| Formula | Case | Theory | Remark | Nuclear quadrupole coupling constant C_Q of ¹⁷O [MHz] | Quadrupolar asymmetry parameter η_Q |
|---|---|---|---|---|---|
| amorphous InGaZnO4 | O atom (bonded to 1 In and 2 Ga; 3.95 Å from the defect) at an O vacancy holding two H (charge 0; as two H on metals; the missing O was bonded to 1 In, 1 Ga and 1 Zn; nearest metals Ga at 1.9 Å, Zn at 2.3 Å, In at 2.5 Å, Ga at 2.8 Å and Ga at 3.1 Å) | r²SCAN | such values missed their lab check; a learned potential made the glass; includes a lasting rearrangement of the glass | 4.23 | 0.12 |